Computed values

Within DFT (r2SCAN), Pt3AlSi5 (C2/c) is found to have a heat of formation of -0.58 eV atom⁻¹.
TiNi6Al6 (Immm) was studied in DFT (r2SCAN), where its heat of formation equals -0.56 eV atom⁻¹.
Ca2Cu5Ga5 (Pmmm) was studied in DFT (r2SCAN), where its heat of formation equals -0.29 eV atom⁻¹.
MoMnCo4 (F-43m) was studied in DFT (r2SCAN), where its heat of formation equals 0.06 eV atom⁻¹.
C18H28Br2 (P-1) was studied in r2SCAN+rVV10, where its heat of formation equals -0.13 eV atom⁻¹.
La2Au3Ga6 (P-62m) was studied in DFT (r2SCAN), where its heat of formation equals -0.65 eV atom⁻¹.
TiCr3Ni12 (P4/mmm) was studied in DFT (r2SCAN), where its heat of formation equals -0.09 eV atom⁻¹.
(C12H14N2)Cl2 (P-1) was studied in r2SCAN+rVV10, where its heat of formation equals -0.17 eV atom⁻¹.